Computed values

compound	space group	case	functional	remark	result
an As dangling bond (backed by two Ga) near the interface of Al2O3 on As-terminated GaAs(001)	-	0.7 Å into the GaAs from interface 1, the upper As-terminated (001) face of GaAs against Al2O3, total charge -1, reaction: As-H + H in a bond of the channel → bare As + H2	r²SCAN	one path at one site in one model; the bonds that change differ from those named; the H2 is bound to the site; an end point may not be fully relaxed; more than one step, with one saddle converged; not checked against measurements	energy of the transition state relative to the neutral dangling bond alone, H2 in the gas and an electron at the conduction edge of GaAs 0.13 eV
TaN	P-62m	Cu migration by the vacancy mechanism, on Ta's site, paired with a vacancy of Ta	RPBE on r2SCAN geometries	not checked against measurements; activation energies built on it missed their lab check	energy barrier for migration parallel to [001] 3.23 eV; upper bound on the migration barrier within the (001) plane 3.69 eV; E$_m$ (3D), upper bound 4.13 eV; energy of the highest solute–vacancy exchange transition state above the lowest-energy solute–vacancy pair 0.60 eV
bare Pt(111) surface	-	Cl atom (in Cl3Si; bonded to Si; one of 2 alike) of reacted SiHCl3 (split into Cl3Si (on Pt) and H (on Pt)), 0.94 nm⁻² coverage	RPBE ΔSCF on r2SCAN+rVV10 geometries	not checked against measurements; other products may be lower	Cl 2p3/2 binding energy shift relative to Cl bonded to Si in gas-phase SiHCl$_3$ (work function of the adsorbate-free surface added) -2.15 eV
amorphous In-Ga-Zn oxide (In:Ga:Zn = 2:1:3)	-	O atom (bonded to 4 In; 3.85 Å from the defect) at an O vacancy holding one H (charge +1; as H on metal; the missing O was bonded to 3 In and 1 Zn; nearest metals In at 2.0 Å, Zn at 2.3 Å, In at 2.4 Å, In at 2.5 Å and Zn at 2.8 Å)	r²SCAN	not checked against measurements; a learned potential made the glass; without the cell's charged background, about 0.2 eV higher per unit of positive charge; with the core hole its sign may differ	initial-state O 1s core-level binding energy shift relative to the O average in the defect-free film 0.07 eV; ΔE$_B$(O 1s, initial state) with respect to the same site in the defect-free cell 0.01 eV
OH-terminated amorphous SiO$_2$ (4.1 OH nm⁻²)	-	band of the Si-O stretch of OH bonded to Si (mixed with the Si-O stretch of O bonded to Ru and Si; the highest in wavenumber of 3 such; one mode per cell) at the reacting site after the step O-H* + O-Ru(C5H5)* → (O)2Ru* + CpH (earlier: RuCp2 binds at O-H and loses Cp as CpH), A$_{cell}$ = 1.5 nm²	GGA-PBEsol	not checked against measurements; one small patch, and a learned potential made the glass; the product may have lower forms	IR band intensity per simulation cell (electric field along the surface normal) 19 km/mol
reaction Al(CH3)3* → Al(CH3)2* + CH3* on Al-terminated RuAl(100) precovered with 2.5 Me-amd per nm²	-	1.61 nm² cell, Me-amd: N,N'-dimethylacetamidinate	optB88-vdW//rev-vdW-DF2	this method puts whole depositions too far uphill	reaction energy at infinite separation of the adsorbed species 0.08 eV
Ge	-	interstitial fluorine atom next to a lattice vacancy, at the measured lattice, charge -1, C1 but nearly Cs symmetry, local vibrational mode: the only one, mainly a stretch of Ge-F	HSE	the ground state's spin is unsure; another spin is lower in r2SCAN	harmonic frequency calculated in the 64-atom host supercell with one k-point 562 cm-1
RhSi	Pnma	copper interstitial migration, b is the shortest and c the longest lattice vector	optB86b-vdW on r2SCAN geometries	not checked against measurements	energy barrier for migration parallel to [010] 1.01 eV; activation energy for migration within the (100) plane 1.53 eV; E$_m$ (3D) 1.82 eV; solution energy at the highest saddle point, relative to bulk Cu 2.91 eV